With r²SCAN, we obtain for Sc2Mn3Ir [C2/m] a formation energy from the elements of -0.47 eV per atom.

Calculations on hexagonal RuIr [P-6m2] with r²SCAN yield a formation energy from the elements of -0.03 eV per atom.

Calculations on tetragonal LaTi2Ir2 [I4/mmm] with r²SCAN yield a formation energy from the elements of -0.88 eV per atom.

Calculations on Fe7Al12 [P-1] with r²SCAN yield a formation energy from the elements of -0.23 eV per atom.

With r²SCAN, we obtain for monoclinic Pb2HfZrO6 [Cm] a formation energy from the elements of -2.73 eV per atom.

With r²SCAN, we obtain for monoclinic LaSnF7 [P2_1/c] a formation energy from the elements of -3.52 eV per atom.

With r²SCAN, we obtain for zircon-type ScAsO4 [I41/amd] a formation energy from the elements of -2.47 eV per atom.

With HSE, we obtain for tetragonal Zn5Se4S [I-4] a formation energy from the elements of -0.89 eV per atom.